Computed values

crystal & symmetry & method & result \\
\hline
Bi$_{4}$Ge$_{3}$O$_{12}$ & I$\bar{4}$3d, cubic & hybrid DFT (HSE06) & formation energy -1.47 eV per atom \\
Cs2ZnSnTe2Se2 & C2 & hybrid DFT (HSE06) & density 4.879 g/cm³; mean distance to the nearest neighbour 2.858 Å; lattice constant a 11.55 Å; lattice constant b 9.003 Å; lattice constant c 7.172 Å; β of the conventional cell 128.0 ° \\